First-principles data

* CrFeB4 in P-6m2: PW91 (remark: doubtful: it includes the strain energy of another functional's geometry) formation energy from the elements -0.2 eV/atom
* NbTa₂C₃ in I4/mmm, no. 139: AM05 (remark: doubtful: it includes the strain energy of another functional's geometry) formation energy from the elements -0.7 eV/atom
* SnHf₃S₈ in P4̄m2, no. 115: rev-vdW-DF2 formation energy from the elements -1.2 eV/atom
* HgAuAgSiSe₄ in I4̄, no. 82: DFT-LDA formation energy from the elements -0.2 eV/atom
* NbTaP₂ in Cm, no. 8: DFT (PBE) formation energy from the elements -0.7 eV/atom
* Pt₂GeSi in Pmc2₁, no. 26: r2SCAN+SOC (remark: doubtful: it includes the strain energy of another functional's geometry) formation energy from the elements -0.5 eV/atom
* RuTaNbO6 in C2/m: DFT (PBE) (remark: doubtful: it includes the strain energy of another functional's geometry) formation energy from the elements -2.2 eV/atom
* Ga2NAs in Cm: r2SCAN meta-GGA formation energy from the elements -0.3 eV/atom
* AgLiB₂C₂ in Imm2, no. 44: PET-OMAD-S (machine-learned potential) formation energy from the elements 0.0 eV/atom
* HfZrO4 in P-4m2: r2SCAN meta-GGA formation energy from the elements -3.8 eV/atom
* ZrSi₅N₈ in Pm, no. 6: rev-vdW-DF2 (remark: doubtful: it includes the strain energy of another functional's geometry) formation energy from the elements -1.2 eV/atom
* Heusler AlFe₂Mn in Fm3̄m, no. 225: PET-OMat-S (machine-learned potential) (remark: not the ground state) formation energy from the elements -0.2 eV/atom
* WC in R3m: DFT-LDA (remark: doubtful: it includes the strain energy of another functional's geometry) formation energy from the elements 0.0 eV/atom [lab value: WC (hexagonal, P-6m2): formation enthalpy -38.1 kJ/mol (298 K, error above 10%)]
* ZnCr₃YO₈ in P3m1, no. 156: PBE+U formation energy from the elements -2.4 eV/atom
* Mn2Co3Ni3 in P-4m2: TPSS (remark: doubtful: it includes the strain energy of another functional's geometry) formation energy from the elements 0.0 eV/atom
* Ga₄NPSb₂ in R3m, no. 160: DFT (PBE) formation energy from the elements 0.0 eV/atom
* In2AlAs3 in P-3m1: r2SCAN meta-GGA (remark: doubtful: it includes the strain energy of another functional's geometry) formation energy from the elements -0.2 eV/atom
* AlGa₄P₅ in I4̄, no. 82: DFT (PBEsol) formation energy from the elements -0.4 eV/atom
* SnZrCa₂O₆ in Amm2, no. 38: RPBE (remark: doubtful: it includes the strain energy of another functional's geometry) formation energy from the elements -2.5 eV/atom
* GaSb2PAs2 in I-4m2: PET-MAD-S 1.6 (machine-learned potential) formation energy from the elements 0.3 eV/atom
* Heusler MnCo₂Ti: SevenNet-0 (machine-learned potential) formation energy from the elements -0.3 eV/atom
* Hf₃La₄O₁₂ in R3̄, no. 148: DFT (PBEsol) formation energy from the elements -3.6 eV/atom
* Sn₉Si₇ in Cm, no. 8: DFT (PBEsol) formation energy from the elements 0.1 eV/atom
* Zn₂SeTe in P3m1, no. 156: revPBE formation energy from the elements -0.6 eV/atom
* AlNiLa₂O₆ in R3̄, no. 148: DFT (PBE) formation energy from the elements -2.7 eV/atom
* ZrBaTe₃ in P6₃/mmc, no. 194: DFT (PBE) formation energy from the elements -1.2 eV/atom
* Sn2Si3Ge5 in I-4m2: DFT (PBE) (remark: doubtful: it includes the strain energy of another functional's geometry) formation energy from the elements 0.1 eV/atom
* SbTaS₄ in P3m1, no. 156: PBE+D3(BJ) formation energy from the elements -0.6 eV/atom
* NbTi₄CrN₆ in P3̄m1, no. 164: DFT-LDA (remark: doubtful: it includes the strain energy of another functional's geometry) formation energy from the elements -2.0 eV/atom
* tantalum(V) oxide in Pbam, no. 55: MACE-MPA-0+D3(BJ) (machine-learned potential) (remark: doubtful: it relaxed to a cell whose proportions differ from the given one's by over 8%) formation energy from the elements -2.9 eV/atom [lab value: Ta2O5 (β): formation enthalpy -489 kcal/mol (powder, 298.15 K, combustion bomb calorimetry)]
* NbV₂IrO₈ in C2/m, no. 12: SCAN (remark: doubtful: it includes the strain energy of another functional's geometry) formation energy from the elements -2.3 eV/atom
* MgCu2-type Fe₂Zr: r2SCAN meta-GGA formation energy from the elements -0.2 eV/atom [lab value: formation enthalpy -75 kJ/mol]